{"formula": "(001)-oriented NaCl-type BaSe surface", "case": "16.4 Å slab", "xc": "HSE06@PBE", "E_vac − E_CBM [eV]": 2.16, "experiment": "BaSe (cubic, Fm-3m): electron affinity = 0.95 eV (298 K)"}
{"formula": "Sb2SSeTe", "sg": "R3m", "case": "2D sheet, number of layers: 2", "xc": "HSE03", "remark": "doubtful", "E_vac − E_CBM [eV]": 4.56}
{"formula": "HfGeSi2N4O2", "sg": "P1", "xc": "DFT-PBE", "density ρ [g cm⁻³]": 4.668, "mean distance to the closest neighbouring atom [angstrom]": 1.751, "cell length a [angstrom]": 5.194, "b-axis lattice constant [angstrom]": 5.549, "unit-cell parameter c [angstrom]": 5.549, "average nearest-neighbor distance around Ge (CN = 4) [angstrom]": 1.840}
{"formula": "Ga13C2", "sg": "R-3m", "case": "neutral C vacancy, 30-atom cell, Ga-rich", "xc": "PET-OMat-S (machine-learned potential)", "E_f [eV]": 0.93}
{"formula": "Ta2O5", "sg": "Pmmn", "case": "(010) surface, 6.6 Å film", "xc": "DFT-PBEsol", "E_vac − E_CBM [eV]": 3.81, "experiment": "Ta2O5 (phase not stated): electron affinity = 3.3 eV"}
{"formula": "RuCuAl4", "sg": "I422", "xc": "PET-OMat-S (machine-learned potential)", "remark": "doubtful: the cell is unstable against strain in DFT", "elastic stiffness constant C44 [GPa]": 41.90, "Poisson's ratio (Voigt–Reuss–Hill average)": 0.325}
{"formula": "C11b Hf2Cu", "xc": "r2SCAN+rVV10", "average DOS within approximately ±0.2 eV of the Fermi level [states/eV per atom]": 0.450, "Fermi velocity averaged over the Fermi surface [10⁵ m/s]": 4.244}
{"formula": "Ga2AlPAs2", "sg": "Imm2", "case": "neutral gallium-on-aluminum antisite defect (GaAl), 30-atom supercell, elemental reference states", "xc": "DFT-PBEsol", "E_f [eV]": 0.28}
{"formula": "Na3ScCl6", "sg": "P21/c", "case": "(010) surface, 3.6 Å film", "xc": "DFT-PBE", "surface formation energy [J m⁻²]": 0.33}
{"formula": "ScInN2", "sg": "C2/m", "case": "(100) surface, 6.9 Å film", "xc": "DFT-PBEsol", "mean distance to the closest neighbouring atom [angstrom]": 2.219, "film thickness measured between the outermost atomic centers [angstrom]": 4.592, "minimum nearest-neighbour distance [angstrom]": 2.121}
{"formula": "rock-salt SnP", "sg": "Fm-3m", "case": "bismuth incorporated on the tin sublattice (BiSn), substitution level 1/16", "xc": "DFT-r2SCAN", "average DOS within approximately ±0.4 eV of the Fermi level [states/eV per atom]": 0.310}
{"formula": "litharge (PbO)", "xc": "DFT (LDA)", "calculated band gap [eV]": 1.16, "experiment": "band gap = 1.92 eV (α-PbO litharge, tetragonal)"}
{"formula": "(11-20)-oriented AgIn surface", "sg": "P-6m2", "case": "9.5 Å slab", "xc": "DFT-PBEsol", "E_vac − EF [eV]": 4.08}
{"formula": "MgHfOs2C4", "sg": "P4mm", "case": "neutral carbon monovacancy (VC) (site 2 of 4), 32-atom host supercell", "xc": "DFT-PBE", "average DOS within approximately ±0.4 eV of the Fermi level [states/eV per atom]": 0.407}
{"formula": "S", "sg": "P3_221", "xc": "r2SCAN+rVV10", "modulus of rigidity (Hill average) [GPa]": 8.55, "Hill-averaged Young's modulus [GPa]": 21.99, "Poisson's ratio (Voigt–Reuss–Hill average)": 0.287, "experiment": "S (Fddd): Young's modulus = 19.5 GPa; S (amorphous, glassy): Poisson's ratio = 0.379 (273 K); S (orthorhombic, Fddd): shear modulus = 5.3 GPa (single crystal, 298 K, isotropic aggregate value)"}
{"formula": "AuGa2", "sg": "Fm-3m", "case": "(111) surface, 14.3 Å film", "xc": "DFT-r2SCAN", "E_vac − EF [eV]": 4.35}
{"formula": "Bi2Sb2Se3S3", "sg": "Pm", "xc": "PBE+D3(BJ)", "average volume per atom [Å3/atom]": 25.9}
{"formula": "TaNbS8", "sg": "P422", "case": "Se substituting for S, 12.5% Se", "xc": "WC", "average DOS within approximately ±0.4 eV of the Fermi level [states/eV per atom]": 0.249}
{"formula": "NiPS3", "sg": "C2/m", "xc": "PBE+D3(BJ)", "remark": "not the ground state", "formation energy from the elements [eV atom⁻¹]": -0.34}
{"formula": "AuCd", "sg": "R-3m", "case": "neutral cadmium-on-gold antisite defect (CdAu), 32-atom host supercell", "xc": "DFT-PBEsol", "average DOS within approximately ±0.4 eV of the Fermi level [states/eV per atom]": 0.284}
{"formula": "(10-10)-oriented Nb2C surface", "sg": "P-3m1", "case": "10.9 Å slab", "xc": "DFT-PBEsol", "calculated band gap [eV]": 0.00, "experiment": "bulk NbC0.5 (alloy, orthorhombic): band gap = 0 eV (a metal, no gap)"}
{"formula": "ZrTi2SnS8", "sg": "P2", "xc": "DFT (LDA)", "remark": "doubtful: it includes the strain energy of another functional's geometry", "formation energy from the elements [eV atom⁻¹]": -1.32}
{"formula": "LuScSi2O7", "sg": "C2", "case": "neutral H interstitial, 33-atom cell", "xc": "DFT-PBE", "remark": "doubtful", "total spin moment per cell [μ_B]": 0.926}
{"formula": "TaMoO4", "sg": "Pm", "case": "2D sheet, number of layers: 2", "xc": "rev-vdW-DF2", "E_vac − EF [eV]": 7.55}